crystal & case & method & remark & result \\
\hline
amorphous Si₂₈B₆P₄O₇₅ (BPSG, 3 B : 2 P : 14 Si) & reaction P-O + H2 → P-H + H-O of one molecule with one P-O bond, for one 1.57 Å bond taken as typical, with O (linking 1 P and 1 Si at 128°) displaced from the attacked P (4-fold coordinated by O) & r²SCAN+rVV10 & the glass is a bond-switching model; the highest of 2 saddles; the H passes by way of another atom; a higher saddle may lie on the way & ZPE correction to the barrier measured from the separated reactants (free gas and empty glass) 0.12 eV \\
attack by water, facilitated by aqueous H₂PO₄⁻, that cleaves the Si–N linkage of a Si(NHSiH₃)₂(OH)-NHSiH₃ cluster representing silicon nitride & extra explicit waters: 3, etchant: 1 M, mechanism: associative & PBE0-D3(BJ)/SMD//B3LYP-D4 & this method missed its lab check & Gibbs energy change ΔG for forming the prereaction complex from the separated reactants at 25 °C 11.2 kJ/mol; ΔG_TS1 relative to the sum of the isolated reactants (Si–O bond making, T = 25 °C) 75.9 kJ/mol; ΔG for forming the first intermediate, an adduct, from the separate reactants at 25 °C 59.4 kJ/mol; G(TS2) − G(separated reactants) for H transfer at 25 °C 56.6 kJ/mol; Gibbs energy ΔG of the 2nd intermediate (addition complex) relative to the infinitely separated reactants at 25 °C 36.6 kJ/mol; G_rel of the product complex (25 °C, reference: infinitely separated reactants) -16.8 kJ/mol \\